Simulation summary

## Zn2SiSe4 (I-42m)
AFQMC on the volume (with the RPA's size correction) results
V0 (AFQMC): 23.64 A^3/atom
volume correction ΔV/V from AFQMC: -1.5 %
auxiliary-field QMC bulk modulus B: 47 GPa